Calculated properties

Ti9GaAl2 (space group P4/mmm); r²SCAN; field gradient Vzz (Ga) 0.11 ×10²¹ V/m²; field gradient's asymmetry (Ga) 0.00; quadrupole coupling size (Ga) 0.445 MHz; highest NQR line (Ga) 0.222 MHz; field gradient Vzz (Al) -0.14 ×10²¹ V/m²; field gradient's asymmetry (Al) 0.00
KLuMo2O8 (space group Pbcn); r²SCAN; field gradient Vzz (K) 1.49 ×10²¹ V/m²; field gradient's asymmetry (K) 0.26; quadrupole coupling size (K) 2.18 MHz; highest NQR line (K) 1.10 MHz; field gradient Vzz (Lu) -14.3 ×10²¹ V/m²; field gradient's asymmetry (Lu) 0.52
orthorhombic La3NiGa2 (space group Pnma); r²SCAN; field gradient Vzz (Ni) 7.73 ×10²¹ V/m²; field gradient's asymmetry (Ni) 0.05; quadrupole coupling size (Ni) 30.3 MHz; highest NQR line (Ni) 15.1 MHz
TiNbMoRh (space group P4mm); r²SCAN; field gradient Vzz (Ti) -0.06 ×10²¹ V/m²; field gradient's asymmetry (Ti) 0.00; quadrupole coupling size (Ti) 0.370 MHz; highest NQR line (Ti) 0.079 MHz; field gradient Vzz (Nb) 0.92 ×10²¹ V/m²; field gradient's asymmetry (Nb) 0.00
monoclinic MgMn6GaGe5 (space group Cm); r²SCAN; field gradient Vzz (Mg) -0.83 ×10²¹ V/m²; field gradient's asymmetry (Mg) 0.06; quadrupole coupling size (Mg) 4.02 MHz; highest NQR line (Mg) 1.20 MHz; field gradient Vzz (Ga) 1.52 ×10²¹ V/m²; field gradient's asymmetry (Ga) 0.36
monoclinic Ba6AsTe2At3 (space group C2/m); r2SCAN+rVV10; field gradient Vzz (As) 1.90 ×10²¹ V/m²; field gradient's asymmetry (As) 0.19; quadrupole coupling size (As) 14.3 MHz; highest NQR line (As) 7.20 MHz; field gradient Vzz (Te) 2.29 ×10²¹ V/m²; field gradient's asymmetry (Te) 0.05
monoclinic CsAgHfTe2Se (space group P21/m); r2SCAN+rVV10; field gradient Vzz (Cs) 6.15 ×10²¹ V/m²; field gradient's asymmetry (Cs) 0.75; quadrupole coupling size (Cs) 0.510 MHz; highest NQR line (Cs) 0.103 MHz; field gradient Vzz (Ag) -0.80 ×10²¹ V/m²; field gradient's asymmetry (Ag) 0.77
rhombohedral MgGaAlGe (space group R3m); r²SCAN; field gradient Vzz (Mg) -0.90 ×10²¹ V/m²; field gradient's asymmetry (Mg) 0.00; quadrupole coupling size (Mg) 4.32 MHz; highest NQR line (Mg) 1.30 MHz; field gradient Vzz (Ga) -3.96 ×10²¹ V/m²; field gradient's asymmetry (Ga) 0.00
orthorhombic PtCuAuZn (space group Pmmm); r²SCAN; field gradient Vzz (Cu) 2.40 ×10²¹ V/m²; field gradient's asymmetry (Cu) 1; quadrupole coupling size (Cu) 12.8 MHz; highest NQR line (Cu) 7.38 MHz; field gradient Vzz (Zn) 3.05 ×10²¹ V/m²; field gradient's asymmetry (Zn) 0.06
HfVRh4Zn2 (space group P4/mmm); r²SCAN; field gradient Vzz (Hf) 0.51 ×10²¹ V/m²; field gradient's asymmetry (Hf) 0.00; quadrupole coupling size (Hf) 41.6 MHz; highest NQR line (Hf) 8.91 MHz; field gradient Vzz (V) 0.41 ×10²¹ V/m²; field gradient's asymmetry (V) 0.00
tetragonal NaIrAs (space group P4/nmm); r²SCAN; field gradient Vzz (Na) -0.72 ×10²¹ V/m²; field gradient's asymmetry (Na) 0.00; quadrupole coupling size (Na) 1.82 MHz; highest NQR line (Na) 0.910 MHz; field gradient Vzz (As) -7.82 ×10²¹ V/m²; field gradient's asymmetry (As) 0.00
Ti2RhGa2 (space group P4/mbm); r²SCAN; field gradient Vzz (Ti) -3.02 ×10²¹ V/m²; field gradient's asymmetry (Ti) 0.12; quadrupole coupling size (Ti) 18.1 MHz; highest NQR line (Ti) 3.86 MHz; field gradient Vzz (Rh) 3.18 ×10²¹ V/m²; field gradient's asymmetry (Rh) 0.00
hexagonal CsYSeS (space group P63mc); r2SCAN+rVV10; field gradient Vzz (Se) 0.39 ×10²¹ V/m²; field gradient's asymmetry (Se) 0.00; field gradient Vzz (S) -0.56 ×10²¹ V/m²; field gradient's asymmetry (S) 0.00; quadrupole coupling size (S) 0.943 MHz; highest NQR line (S) 0.472 MHz
cubic RbAg3ZrS4 (space group P-43m); r2SCAN+rVV10; field gradient Vzz (Rb) 0.00 ×10²¹ V/m²; field gradient Vzz (Ag) -3.88 ×10²¹ V/m²; field gradient's asymmetry (Ag) 0.00; field gradient Vzz (Zr) 0.00 ×10²¹ V/m²; field gradient Vzz (S) -6.41 ×10²¹ V/m²; field gradient's asymmetry (S) 0.00
orthorhombic CePdGa3 (space group Cmcm); r²SCAN; field gradient Vzz (Pd) 5.03 ×10²¹ V/m²; field gradient's asymmetry (Pd) 0.20; quadrupole coupling size (Pd) 80.2 MHz; highest NQR line (Pd) 23.9 MHz
monoclinic MgInVCl6 (space group C2); r2SCAN+U+rVV10; field gradient Vzz (Mg) 0.20 ×10²¹ V/m²; field gradient's asymmetry (Mg) 0.51; quadrupole coupling size (Mg) 0.986 MHz; highest NQR line (Mg) 0.283 MHz; field gradient Vzz (In) -2.13 ×10²¹ V/m²; field gradient's asymmetry (In) 0.28
orthorhombic Ca2ZnBiSb (space group Pmmn); r2SCAN+rVV10; field gradient Vzz (Sb) 18.9 ×10²¹ V/m²; field gradient's asymmetry (Sb) 0.36; quadrupole coupling size (Sb) 248 MHz; highest NQR line (Sb) 72.5 MHz
tetragonal Cs2PaOI5 (space group I4mm); r2SCAN+rVV10; field gradient Vzz (Cs) 1.48 ×10²¹ V/m²; field gradient's asymmetry (Cs) 0.01; quadrupole coupling size (Cs) 0.123 MHz; highest NQR line (Cs) 0.026 MHz; field gradient Vzz (Pa) 2.93 ×10²¹ V/m²; field gradient's asymmetry (Pa) 0.00
TiPt6Al (space group P4/mmm); r²SCAN; field gradient Vzz (Ti) 0.38 ×10²¹ V/m²; field gradient's asymmetry (Ti) 0.00; quadrupole coupling size (Ti) 2.28 MHz; highest NQR line (Ti) 0.488 MHz; field gradient Vzz (Al) 0.07 ×10²¹ V/m²; field gradient's asymmetry (Al) 0.00
orthorhombic Sr3Pd4In4 (space group Immm); r²SCAN; field gradient Vzz (In) -7.10 ×10²¹ V/m²; field gradient's asymmetry (In) 0.44; quadrupole coupling size (In) 133 MHz; highest NQR line (In) 21.7 MHz
orthorhombic Na2BaH4 (space group Cmcm); r2SCAN+rVV10; field gradient Vzz (Na) -1.26 ×10²¹ V/m²; field gradient's asymmetry (Na) 0.56; quadrupole coupling size (Na) 3.18 MHz; highest NQR line (Na) 1.67 MHz; field gradient Vzz (Ba) -2.34 ×10²¹ V/m²; field gradient's asymmetry (Ba) 0.09
triclinic C11H9NO2Se (space group P-1); r2SCAN+rVV10; field gradient Vzz (N) -9.74 ×10²¹ V/m²; field gradient's asymmetry (N) 0.26; quadrupole coupling size (N) 4.81 MHz; highest NQR line (N) 3.93 MHz; field gradient Vzz (Se) -3.91 ×10²¹ V/m²; field gradient's asymmetry (Se) 0.78
monoclinic SrReO4Cl (space group C2/m); r²SCAN; field gradient Vzz (Sr) -2.85 ×10²¹ V/m²; field gradient's asymmetry (Sr) 0.34; quadrupole coupling size (Sr) 21.0 MHz; highest NQR line (Sr) 3.47 MHz; field gradient Vzz (Re) -6.26 ×10²¹ V/m²; field gradient's asymmetry (Re) 0.68
triclinic MgAg5Au5 (space group P-1); r²SCAN; field gradient Vzz (Mg) 0.82 ×10²¹ V/m²; field gradient's asymmetry (Mg) 0.74; quadrupole coupling size (Mg) 3.93 MHz; highest NQR line (Mg) 1.08 MHz
monoclinic CsSr(CO3)2 (space group C2/c); r²SCAN; field gradient Vzz (Cs) 3.21 ×10²¹ V/m²; field gradient's asymmetry (Cs) 0.64; quadrupole coupling size (Cs) 0.267 MHz; highest NQR line (Cs) 0.055 MHz; field gradient Vzz (Sr) -2.99 ×10²¹ V/m²; field gradient's asymmetry (Sr) 0.35
NbVRh6 (space group P4/mmm); r²SCAN; field gradient Vzz (Nb) -0.11 ×10²¹ V/m²; field gradient's asymmetry (Nb) 0.00; quadrupole coupling size (Nb) 0.844 MHz; highest NQR line (Nb) 0.141 MHz; field gradient Vzz (V) -0.16 ×10²¹ V/m²; field gradient's asymmetry (V) 0.00
tetragonal PdCu2Zn5 (space group I4/mmm); r²SCAN; field gradient Vzz (Cu) 1.82 ×10²¹ V/m²; field gradient's asymmetry (Cu) 0.00; quadrupole coupling size (Cu) 9.67 MHz; highest NQR line (Cu) 4.84 MHz
monoclinic Zr3BS2 (space group C2/m); r²SCAN; field gradient Vzz (B) -0.03 ×10²¹ V/m²
monoclinic K2NaErBr6 (space group P21/c); r2SCAN+rVV10; field gradient Vzz (K) -0.70 ×10²¹ V/m²; field gradient's asymmetry (K) 0.36; quadrupole coupling size (K) 1.02 MHz; highest NQR line (K) 0.519 MHz; field gradient Vzz (Na) 0.168 ×10²¹ V/m²; field gradient's asymmetry (Na) 0.79
triclinic Gd6CoCl10 (space group P-1); r2SCAN+rVV10; field gradient Vzz (Co) 11.0 ×10²¹ V/m²; field gradient's asymmetry (Co) 0.04; quadrupole coupling size (Co) 112 MHz; highest NQR line (Co) 24.0 MHz
Y2UPuO8 (space group Pmmm); r2SCAN+U; field gradient Vzz (Y) 2.53 ×10²¹ V/m²; field gradient's asymmetry (Y) 0.24
monoclinic La2HgC2 (space group C2/c); r²SCAN; field gradient Vzz (La) 6.28 ×10²¹ V/m²; field gradient's asymmetry (La) 0.30; quadrupole coupling size (La) 31.3 MHz; highest NQR line (La) 6.64 MHz; field gradient Vzz (C) -4.84 ×10²¹ V/m²; field gradient's asymmetry (C) 0.10